Calculated properties

Compound & Case & Method & Remark & Result \\
\hline
reaction of adsorbed cyclo[CCHCHCHCH] with adsorbed O to adsorbed cyclo[CCCHCHCH] and OH on Mo(111) & - & RPBE//rev-vdW-DF2 & - & activation barrier from the separately adsorbed reactants 1.01 eV \\
H$_{2}$O* + O* → 2 OH* on the Al/Sc-terminated Al$_{3}$Sc(111) surface & - & RPBE//rev-vdW-DF2 & - & activation barrier from the separately adsorbed reactants 0.60 eV \\
CCHCH$_{2}$CO* + O* → CCHCHCO* + OH* step on the (0001) surface of Ru & - & rev-vdW-DF2 & this method missed its lab check & activation barrier from the separately adsorbed reactants 1.28 eV \\
HCOOH* + Cl* → HCOO* + HCl* on Rh(111) predosed to 6.0 Cl per nm² & 1.01 nm² cell & r2SCAN+rVV10//rev-vdW-DF2 & the same calculation in rev-vdW-DF2 missed its lab check on clean surfaces' barriers; the slab's lower magnetic state isn't used & activation barrier from the separately adsorbed reactants 0.92 eV; reverse activation barrier from the separately adsorbed products 0.50 eV; energy of the transition state less that on the clean surface, both relative to the gas 0.59 eV \\
the reaction CH2CHCH(CH2)O* + O* → CH2CH(O)CHCH* + OH* on Ir(111) & - & r2SCAN+rVV10//rev-vdW-DF2 & the same calculation in rev-vdW-DF2 missed its lab check & activation barrier from the separately adsorbed reactants 1.48 eV \\